First-principles data

With PBE0-D3(BJ), we obtain for the gas-phase reaction AlMeCl2 + NH3 → AlCl2(NH2) + CH4 (remark: not checked against measurements) an entropy of reaction at 298 K and 1 bar of -27 J/(mol K).
With ωB97X-D3(BJ), we obtain for gas-phase SiH₂Cl₂ activation by Pt(CH₃)₂(CO)₂ through oxidative addition to yield Pt(SiH₂Cl)(CH₃)₂Cl(CO)₂ (remark: the path may end in a higher isomer of the product) a ΔS_rxn at 298 K and 1 bar of -175.0 J/(mol K) and a zero-point energy correction to the reaction enthalpy of 6.7 kJ/mol.
With ωB97X-D3(BJ), we obtain for the gas-phase oxidative addition MoI4 + Si2H6 → Mo(SiH3)2I4 (remark: a species has a lower, rearranged form) a ΔS_rxn at 298 K and 1 bar of -184.2 J/(mol K) and a zero-point energy correction to the reaction enthalpy of 13.1 kJ/mol.
Calculations on the gas-phase protolysis Pt(MeCp)(CH3)3 + CH3OH → Pt(CH3O)(MeCp)(CH3)2 + CH4 with ωB97X-D3(BJ) yield a ΔS_rxn at 298 K and 1 bar of -37.8 J/(mol K).
With ωB97X-D3(BJ), we obtain for the gas-phase reaction MoCp2 + Si(OOH)(OSiH3)3 → MoH(OOSi(OSiH3)3)Cp2 (second reactant: a molecular model of a hydroperoxide; surface modeled: silica) a ΔS_rxn at 298 K and 1 bar of -237.1 J/(mol K) and a zero-point energy correction to the reaction enthalpy of 7.9 kJ/mol.
Calculations on the gas-phase protolysis TiCpCl3 + N2H4 → Ti(NH2NH)Cl3 + CpH with ωB97X-D3(BJ) yield a ΔS_rxn at 298 K and 1 bar of 7.2 J/(mol K) and a zero-point energy correction to the reaction enthalpy of -6.8 kJ/mol.
Calculations on the homogeneous gas reaction in which RhCl(PF₃)₂ and SiH(CH₃)₃ swap ligands to yield RhH(PF₃)₂ and SiCl(CH₃)₃ with ωB97X-D3(BJ) yield a ΔS_rxn at 298 K and 1 bar of 4.0 J/(mol K) and a zero-point energy correction to the reaction enthalpy of -3.1 kJ/mol.
Calculations on Ta(CH₃O)₅ + CH₃ → Ta(CH₃O)₄(HCHO) + CH₄ (abstraction, gas phase) with ωB97X-D3(BJ) yield a ΔS_rxn at 298 K and 1 bar of -1.6 J/(mol K) and a zero-point energy correction to the reaction enthalpy of 1.6 kJ/mol.
Calculations on GeH₄ + NH₂ → GeH₃ + NH₃ (abstraction, gas phase) with ωB97X-D3(BJ) yield a ΔS_rxn at 298 K and 1 bar of 10.3 J/(mol K) and a zero-point energy correction to the reaction enthalpy of 14.6 kJ/mol.
Calculations on the gas-phase protolysis Rh(EtCp)(chd) + HCOOH → Rh(HCOO)(chd) + EtCpH (EtCpH: 1-ethylcyclopentadiene, chd: 1,3-cyclohexadiene) with ωB97X-D3(BJ) yield a ΔS_rxn at 298 K and 1 bar of 22.2 J/(mol K) and a zero-point energy correction to the reaction enthalpy of -3.1 kJ/mol.
With ωB97X-D3(BJ), we obtain for the gas-phase insertion ScCp2Cl + SiF2 → Sc(SiClF2)Cp2 (remark: the bond is only partly broken in the product) a ΔS_rxn at 298 K and 1 bar of -179.9 J/(mol K) and a zero-point energy correction to the reaction enthalpy of 6.9 kJ/mol.
With ωB97X-D3(BJ), we obtain for gas-phase SiH₂Cl₂ activation by Rh(CH₂CHCH₂)(CO) through oxidative addition to yield Rh(CH₂CHCH₂)(SiH₂Cl)Cl(CO) (remark: an atom bridges the metal and another atom in the product) a ΔS_rxn at 298 K and 1 bar of -176.1 J/(mol K) and a zero-point energy correction to the reaction enthalpy of 5.5 kJ/mol.
Calculations on the gas-phase abstraction reaction between Sb(N(CH₃)₂)3 and chlorine atoms producing Sb(CH₃NCH₂)(N(CH₃)₂)2 plus HCl with ωB97X-D3(BJ) yield a ΔS_rxn at 298 K and 1 bar of 36.6 J/(mol K) and a zero-point energy correction to the reaction enthalpy of -18.8 kJ/mol.